Within GGA-PBEsol, a Sn-for-In substitution in Ga2InN3 (space group P-3m1) (1 of 4 replaced) is found to have a calculated E_gap (HOMO-LUMO) of 0.000 eV.

trigonal GeSb4Te7 was studied in rev-vdW-DF2, where its calculated E_gap (HOMO-LUMO) equals 0.098 eV.

A neutral Si antisite on the W site in WMo2Si6 (space group C222) (36-atom simulation cell) was studied in GGA-PBE, where its calculated E_gap (HOMO-LUMO) equals 0.000 eV.

A neutral vacancy on the C sublattice (site 2 of 2) in 4H-SiC (32-atom simulation cell) was studied in GFN1-xTB (tight binding), where its calculated E_gap (HOMO-LUMO) equals 0.000 eV.

Within r2SCAN+rVV10, a neutral Li interstitial in MnMoO4 (space group P2/c) (24-atom cell) (remark: not the ground state) is found to have a calculated E_gap (HOMO-LUMO) of 0.000 eV.

Si substituting for In in zinc-blende InSb (space group F-43m) (1 in 16) was studied in GGA-PBEsol, where its calculated E_gap (HOMO-LUMO) equals 0.000 eV.

A neutral vacancy on the Se sublattice in Mo2SeTe3 (space group P3m1) (24-atom simulation cell) was studied in HSEsol (remark: doubtful: the step to a band edge, which was taken from another method's bands, may not hold here), where its calculated E_gap (HOMO-LUMO) equals 0.000 eV.

Within mBJ, a Fe-for-Ru substitution in marcasite-type RuSb2 (space group Pnnm) (biaxial ε∥ = -2.4% on (001), 12.5% Fe) is found to have a calculated E_gap (HOMO-LUMO) of 0.000 eV.

I substituting for Te (next to 3 Bi) in BiSbSeTe2 (space group R3m) (under +1.5% of biaxial strain in the (0001) plane, 12.5% I) was studied in LDA, where its calculated E_gap (HOMO-LUMO) equals 0.000 eV.

Within r²SCAN, Hg2ZnTeS2 (space group Cm) is found to have a calculated E_gap (HOMO-LUMO) of 0.184 eV.

Within GFN1-xTB (tight binding), a neutral Sn vacancy in SnSi7 (space group Pm) (under -1% of biaxial strain in the (001) plane ({10-10} on the underlying hexagonal axes), 32-atom cell) is found to have a calculated E_gap (HOMO-LUMO) of 0.000 eV.

A neutral vacancy on the Ge sublattice in Si2GeSn (space group Pmm2) (32-atom simulation cell) was studied in GGA-PBE, where its calculated E_gap (HOMO-LUMO) equals 0.000 eV.